DFT results

1. Ga8 O28 Pb1 Si7 (space group P1): DFT-r2SCAN mass density 4.68 g/cm3, ΔE vs. competing phases 72 meV/atom, cohesive energy 5.51 eV per atom
2. Cu3 Dy2 Ga1 (space group Cm): DFT-r2SCAN mass density 9.01 g/cm3, ΔE vs. competing phases 21 meV/atom, N(EF) 0.58 per eV per atom
3. Y2Al3 (space group Immm): DFT-r2SCAN mass density 3.77 g/cm3, ΔE vs. competing phases 71 meV/atom, cohesive energy 4.27 eV per atom, N(EF) 0.58 per eV per atom
4. Hf7ZrO16 (space group P-1): DFT-r2SCAN mass density 9.55 g/cm3, ΔE vs. competing phases 0 meV/atom, cohesive energy 7.78 eV per atom
5. S1 Sc1 (space group P63/mmc), spin polarisation off: DFT-r2SCAN mass density 3.55 g/cm3, cohesive energy 5.55 eV per atom, N(EF) 0.536 per eV per atom; vs experiment: S1 Sc1 (Fm-3m): density 3.59 g/cm³ (pycnometry)
6. Al1 Er1 F6 (space group Fm-3m): r²SCAN+rVV10 mass density 4.20 g/cm3, ΔE vs. competing phases 76 meV/atom
7. ferberite (FeWO4) (space group P2/c): r²SCAN+rVV10 mass density 7.70 g/cm3, ΔE vs. competing phases -20 meV/atom, cohesive energy 6.19 eV per atom; vs experiment: density 7.5 g/cm³ (ferberite, specific gravity)
8. Er6MnBi2 (space group P-62m): r²SCAN+rVV10 mass density 9.99 g/cm3, N(EF) 0.38 per eV per atom
9. Au2 P4 Sr1 (space group Fddd): DFT-r2SCAN mass density 6.44 g/cm3, ΔE vs. competing phases 22 meV/atom, cohesive energy 3.68 eV per atom
10. Br1 O1 V1 (space group Pmmn): r²SCAN+U+rVV10 mass density 4.51 g/cm3, ΔE vs. competing phases -4 meV/atom; vs experiment: density 4.53 g/cm³ (X-ray density)
11. 2H delafossite AgAlO2: r²SCAN+rVV10 mass density 6.35 g/cm3, ΔE vs. competing phases -59 meV/atom, cohesive energy 5.38 eV per atom
12. C24 F1 N8 Ti32 (space group Cm), spin polarisation off: DFT-r2SCAN mass density 5.01 g/cm3, cohesive energy 6.95 eV per atom, N(EF) 0.24 per eV per atom
13. As1 Cu2 O7 V1 (space group Cm): r²SCAN+U mass density 4.44 g/cm3, ΔE vs. competing phases 9 meV/atom
14. K1 O32 Sr23 Zr4 (space group Cmmm): r²SCAN0 mass density 4.69 g/cm3, ΔE vs. competing phases 49 meV/atom
15. Y2Rh2In (space group Immm): DFT-r2SCAN mass density 7.79 g/cm3, ΔE vs. competing phases 9 meV/atom, cohesive energy 5.15 eV per atom, N(EF) 0.56 per eV per atom
16. B2 ScPt (space group Pm-3m): DFT-r2SCAN mass density 11.25 g/cm3, cohesive energy 6.16 eV per atom, N(EF) 0.543 per eV per atom
17. Au1 Gd1 Te2 (space group P3m1): r²SCAN+rVV10 mass density 8.25 g/cm3, ΔE vs. competing phases 103 meV/atom, cohesive energy 4.23 eV per atom
18. O5 V2 (space group Pnma): r²SCAN+D4 mass density 3.44 g/cm3, ΔE vs. competing phases 28 meV/atom; vs experiment: O5 V2 (orthorhombic, Pmmn): density 3.36 g/cm³
19. Ca2Pd2Ga (space group C2/c): DFT-r2SCAN mass density 5.65 g/cm3, ΔE vs. competing phases -36 meV/atom, cohesive energy 3.84 eV per atom, N(EF) 0.23 per eV per atom
20. B35 CoSn: r²SCAN+rVV10 mass density 8.96 g/cm3, ΔE vs. competing phases 29 meV/atom, cohesive energy 4.20 eV per atom, N(EF) 0.33 per eV per atom
21. C2 U1 V1 (space group R-3m): DFT-r2SCAN mass density 11.20 g/cm3, cohesive energy 6.71 eV per atom, N(EF) 0.585 per eV per atom
22. Hf2 Si2 Zr1 (space group P4/mbm): DFT-r2SCAN mass density 9.21 g/cm3, ΔE vs. competing phases 23 meV/atom, cohesive energy 6.40 eV per atom, N(EF) 0.68 per eV per atom
23. B16 Co15 Ge1 (space group Cm): DFT-r2SCAN mass density 7.57 g/cm3, ΔE vs. competing phases 110 meV/atom, cohesive energy 5.59 eV per atom, N(EF) 0.29 per eV per atom
24. HfZr3O8 (space group I-42m): DFT-r2SCAN mass density 7.14 g/cm3, ΔE vs. competing phases 32 meV/atom, cohesive energy 7.57 eV per atom